Simulation summary

polar orthorhombic (Pca21) ZrO2 with Sr on 3.12% of the cation sites, compensating vacancies on 1.56% of the O sites and uncompensated vacancies on 3.12% of the O sites, stress-free, one quasi-random Zr31SrO61 cell, single domain, axis 1 the long one and 3 along the polarization as counted from fluorite / DFT-LDA (remark: not checked against measurements) / elastic modulus C44: 78 GPa / elastic modulus C55: 81 GPa / elastic modulus C66: 109 GPa
polar orthorhombic HfO2 (space group 29) with cation-site Ho at 6.25% and compensating O vacancies on 1.56% of the O sublattice, stress-free, one Hf30Ho2O63 SQS, monodomain, 1 = long axis, 3 = polarization direction with fluorite as the nonpolar reference / DFT (PBEsol) (remark: not checked against measurements) / elastic modulus C44: 85 GPa / elastic modulus C55: 81 GPa / elastic modulus C66: 118 GPa